Computed values

amorphous Al2O3 bearing 7.2 OH groups per square nanometer, surface Al atom (bonded to 5 O, and to N of the adsorbate; 1.9 Å below the adsorbate-free surface's top heavy atom) beside intact adsorbed BuNH2, coverage 0.90 × 10¹⁴ cm⁻²; PBEsol ΔSCF on r²SCAN+rVV10 geometries (remark: one small patch, and a learned potential made the glass; the surface is metastable, as it has a lower form; its calibration, in a metal, may not carry over); aluminum 2p3/2 ionisation energy referred to the adsorbate-free surface's vacuum level after calibration against a single measured line 79.48 eV